DFT results

Calculations on Mg2InGa3O8 (R-3m) with r2SCAN yield an effective mass of electrons of 0.29 m₀.

Calculations on yttrium niobate (YNbO4) (I4_1/amd) with SOGGA yield a harmonic average of the effective mass of holes over crystal directions of 1.500 m₀.

With HSE06, we obtain for CdAs2 (I4122) (+1.6% uniaxial strain along [001], other dimensions held) an average nearest-neighbor distance of 2.541 Å, a shortest Cd nearest-neighbour distance of 2.746 Å and a longest center-to-vertex distance in the Cd coordination polyhedron of 2.746 Å.

Calculations on TlFeB2O6 (R-3) (fixed InFeB2O6 cell) with DSH yield a calculated band-gap energy of 4.71 eV.

With PBEsol, we obtain for CsSnTeS2 (P1) (remark: without LO-TO splitting) a top zone-centre optical mode of 439 cm^-1.

Calculations on BaCdBiH (P3m1) with PBEsol (remark: without LO-TO splitting) yield a top zone-centre optical mode of 1078 cm^-1.

Calculations on Zn6SSeTe4 (P3m1) with r2SCAN yield a harmonic average of the effective mass of holes over crystal directions of 0.306 m₀.

Calculations on Pb3CdSnS5 (R3m) (+1% uniaxial strain along [0001]) with PET-OMat-S (machine-learned potential) yield a lowest ω_opt(Γ) (< 0 if imaginary) of 28.17 cm^-1.

With LDA, we obtain for potassium tellurate (K2TeO4) (I-42m) a Hill-averaged shear modulus G_H of 3.01 GPa, an E_VRH of 8.62 GPa, a C11 of 34.52 GPa, a C12 of 23.17 GPa and a C13 of 18.44 GPa.

With r2SCAN, we obtain for Y2Au2SO3 (Pm) (remark: doubtful: the cell and its end members may not have kept one structure) an E_mix (ref. YAuO2 and YAuS2, both R-3m) of 92.33 meV/atom.

Calculations on D022 VNi3 (biaxial ε_∥ = +0.75%, (001) plane) with PBEsol yield a lowest ω_opt(Γ) (< 0 if imaginary) of 211.4 cm^-1.

With M06, we obtain for LaNbS4 (C2/c) a calculated smallest direct gap of 1.857 eV.

With PBEsol, we obtain for WRu2Cu (P4/mmm) a lowest ω_opt(Γ) (< 0 if imaginary) of 107.5 cm^-1.

With LAK, we obtain for NbWVC3 (Amm2) a density of states within about 0.2 eV of the Fermi energy of 0.630 states/eV per atom.

With HSE06, we obtain for Zr2Nb2Pd (I4/mmm) a calculated band-gap energy of 0.00 eV.

Calculations on Cs2WO2F4 (C2/m) with optB88-vdW yield an average volume per atom of 18.9 Å^3/atom.